DFT results

Formula & Symmetry & System & Functional & Remark & Surface energy [J/m2] \\
\hline
CaRuCuSi2 & I-4m2 & (100) surface, 9.9 Å film & LDA & doubtful: it includes the strain energy of another functional's geometry & 1.66 \\
MgSn5Te6 (010) & C2/m & 6.6 Å thick film & rVV10 & doubtful: it includes the strain energy of another functional's geometry & 0.55 \\
beta-KBH4 (001) & - & 13.0 Å thick film & r²SCAN & - & 0.14 \\
Y5RhAu4 (110) & P4/mmm & 10.0 Å thick film & r²SCAN & - & 1.06 \\
HfIrCuAl (110) & F-43m & 8.8 Å thick film & r2SCAN+SOC & - & 1.82 \\
Ir4PtAl5 (110) & P4/mmm & 6.2 Å thick film & HSE06 & doubtful: it includes the strain energy of another functional's geometry & 2.28 \\
Ni2Si (010) & Pmmn & 9.4 Å thick film & rev-vdW-DF2 & doubtful: it includes the strain energy of another functional's geometry & 2.15 \\
W2IrPt (110) & P4/mmm & 9.6 Å thick film & LDA & doubtful: it includes the strain energy of another functional's geometry & 3.61 \\
Sc5Ru4In (101) & P4/mmm & 12.6 Å thick film & HISS & doubtful: it includes the strain energy of another functional's geometry & 2.13 \\
D019 Ti3Sn (10-10) & - & 15.2 Å thick film & r²SCAN & - & 1.66 \\
TiCo3Al2 & P4/mmm & (110) surface, 8.2 Å film & MACE-MPA-0 (machine-learned potential) & - & 1.88 \\
Ti3Ru3Ni2Al2 (010) & Amm2 & 8.3 Å thick film & WC & doubtful: it includes the strain energy of another functional's geometry & 2.48 \\
Pd3AgZn (001) & C2/m & 7.0 Å thick film & PBEsol & - & 1.60 \\
Ti5NbRu6 (001) & Immm & 6.5 Å thick film & PBEsol & - & 2.79 \\
ScHfGe4 (010) & Amm2 & 7.6 Å thick film & r²SCAN & - & 1.63 \\
CaCo2As2 (100) & P4/nmm & 4.0 Å thick film & MACE-MPA-0 (machine-learned potential) & - & 0.84 \\
TaCu5 (110) & P4/mmm & 5.7 Å thick film & r2SCAN+D3(BJ)-ATM+SOC & doubtful: it includes the strain energy of another functional's geometry & 2.22 \\
Nb2V2C3 & C2/m & (110) surface, 8.7 Å film & vdW-DF2 & doubtful: it includes the strain energy of another functional's geometry & 2.51 \\
In2SbBi (110) & I-42d & 9.4 Å thick film & SCAN & doubtful: it includes the strain energy of another functional's geometry & 0.41 \\
RuCoNi2 (11-20) & R-3m & 6.3 Å thick film & PET-OMat-S (machine-learned potential) & - & 2.35 \\
WRh2 (010) & Pnma & 6.5 Å thick film & PBEsol & - & 2.98 \\
KAgF3 & Pnma & (100) surface, 12.3 Å film & HSE06 & doubtful: it includes the strain energy of another functional's geometry & 0.10 \\
Zr2O (11-20) & P-3m1 & 6.5 Å thick film & HSE12 & doubtful: it includes the strain energy of another functional's geometry & 2.02 \\
TiNb2Ru3 (11-20) & P-3m1 & 8.8 Å thick film & HSE12 & doubtful: it includes the strain energy of another functional's geometry & 2.18 \\
Ti5In & Amm2 & (010) surface, 5.9 Å film & r²SCAN & doubtful: the cells may differ in a second way, such as a distortion that only some of them made, so their differences needn't come from the stated change & 1.61 \\
Ga3NPSb & Imm2 & (100) surface, 7.3 Å film & r²SCAN & - & 0.46 \\
GaAlN2 (010) & Pna2_1 & 6.3 Å thick film & CHGNet 0.3.0 (machine-learned potential) & - & 1.36 \\
Pd2NiSb6 (11-20) & P-31m & 13.2 Å thick film & MACE-MPA-0 (machine-learned potential) & - & 0.60 \\
Cs2GeI4 & I4/mmm & (100) surface, 14.5 Å film & PBEsol & - & 0.15 \\
Hg2SeTe (100) & P-4m2 & 20.2 Å thick film & r²SCAN & - & 0.16 \\
GaAl4PAs4 (100) & Imm2 & 8.0 Å thick film & HSEsol & doubtful: it includes the strain energy of another functional's geometry & 0.88 \\
Ag3BiTe4 (010) & Pmn2_1 & 15.5 Å thick film & HSE06 & doubtful: it includes the strain energy of another functional's geometry & 0.17 \\